First-principles data

orthorhombic Al3Ga2Sc3P8 (Cmm2, No. 35), +0.8% biaxial strain in the (001) plane by r²SCAN => d_max from Al to its first coordination shell 2.393 Å, lattice strain Δd/d0 of the (001) planes -0.887 %
Y2GaAl4Si (Amm2), -1.5% biaxial strain in the (001) plane by r²SCAN => d_max from Al to its first coordination shell 3.274 Å, lattice strain Δd/d0 of the (001) planes 2.031 %
orthorhombic SnAl5Pd3Ru3 (Cmm2, No. 35), -0.5% biaxial strain in the (001) plane by r²SCAN => d_max from Al to its first coordination shell 3.232 Å, lattice strain Δd/d0 of the (001) planes 0.440 %
orthorhombic AlPt2 (Pmma, No. 51), -1% biaxial strain in the (100) plane by r²SCAN => d_max from Al to its first coordination shell 2.988 Å, lattice strain Δd/d0 of the (100) planes 0.950 %
MnAlB (C2/m), +1.2% biaxial strain in the (001) plane by r²SCAN => d_max from Al to its first coordination shell 2.170 Å, lattice strain Δd/d0 of the (001) planes -0.957 %
monoclinic Al6NiTi (C2, No. 5), -2.4% uniaxial strain along [100] by r²SCAN => d_max from Al to its first coordination shell 2.873 Å, mean transverse strain ε_trans 0.622 %
orthorhombic Al3Cu3MoNb (Pmm2, No. 25), -1.2% uniaxial strain along [001] by r²SCAN => d_max from Al to its first coordination shell 2.945 Å, mean transverse strain ε_trans 0.422 %
orthorhombic AlGa2In2Sb5 (C2221, No. 20), +0.5% biaxial strain in the (001) plane by r²SCAN => d_max from Al to its first coordination shell 2.684 Å
orthorhombic Al2B3As3Sb2 (Imm2, No. 44), +3% uniaxial strain along [010] by r²SCAN => d_max from Al to its first coordination shell 2.586 Å, mean transverse strain ε_trans -0.767 %
orthorhombic ordered Ga0.4Al0.6N (Imm2, No. 44) by HSE06 => d_max from Al to its first coordination shell 1.895 Å
In2GaAlSb2As2 (Cm), +1.6% uniaxial strain along [001] by r²SCAN => d_max from Al to its first coordination shell 2.766 Å, mean transverse strain ε_trans -0.388 %
InAlCl6 (C2), +1% uniaxial strain along [100] by HSE06+D3 => d_max from Al to its first coordination shell 2.333 Å, mean transverse strain ε_trans -0.251 %
monoclinic Al7Ni2Nb2Ta (Cm, No. 8), -1% biaxial strain in the (100) plane by r²SCAN => d_max from Al to its first coordination shell 3.010 Å, lattice strain Δd/d0 of the (100) planes 0.525 %
post-perovskite Al2O3 by HSE06 => d_max from Al to its first coordination shell 2.036 Å
orthorhombic AlGaSe3 (Cmc21, No. 36), -1.2% biaxial strain in the (010) plane by r2SCAN+D3(BJ) => d_max from Al to its first coordination shell 2.610 Å, lattice strain Δd/d0 of the (010) planes 0.726 %
triclinic Al2Rb2Se3S (P1, No. 1), at 4 GPa by HSE06 => d_max from Al to its first coordination shell 2.372 Å, volumetric change -17.03 %
orthorhombic AlWO4 (Cmmm, No. 65), +0.75% uniaxial strain along [010] by r²SCAN => d_max from Al to its first coordination shell 1.912 Å, mean transverse strain ε_trans -0.154 %
orthorhombic AlIn3SbP2As (Ima2, No. 46), -2% biaxial strain in the (001) plane by HSE06 => d_max from Al to its first coordination shell 2.617 Å, lattice strain Δd/d0 of the (001) planes 1.976 %
orthorhombic Al5Ag6Ti (Cmmm, No. 65), +1.5% biaxial strain in the (001) plane by r²SCAN => d_max from Al to its first coordination shell 3.016 Å, lattice strain Δd/d0 of the (001) planes -2.390 %
orthorhombic AlPd3Ag5 (Imm2, No. 44), -2.4% biaxial strain in the (010) plane by r²SCAN => d_max from Al to its first coordination shell 3.044 Å, lattice strain Δd/d0 of the (010) planes 3.705 %
monoclinic ordered ZnGa0.5Al0.5 (C2/m, No. 12), +1.2% biaxial strain in the (001) plane by r²SCAN => d_max from Al to its first coordination shell 2.848 Å, lattice strain Δd/d0 of the (001) planes -1.739 %
Mg2AlSi2 (Immm), -1.6% uniaxial strain along [010] by r²SCAN => d_max from Al to its first coordination shell 2.535 Å, mean transverse strain ε_trans 0.233 %
Ag5Al6 (Immm), at 6 GPa by PBEsol => d_max from Al to its first coordination shell 3.145 Å, volumetric change -5.646 %
orthorhombic Al4Co2TaTi (Pmm2, No. 25), +0.75% biaxial strain in the (010) plane by r²SCAN => d_max from Al to its first coordination shell 3.012 Å, lattice strain Δd/d0 of the (010) planes -0.559 %
orthorhombic Al4Co5Ti3 (Pmm2, No. 25), +1.5% biaxial strain in the (010) plane by PBEsol => d_max from Al to its first coordination shell 3.318 Å, lattice strain Δd/d0 of the (010) planes -1.105 %